DFT results

Crystal & Symmetry & Method & Enthalpy of formation [eV atom⁻¹] \\
\hline
NaBa2GaSe4 & Pnma & r2SCAN & -1.67 \\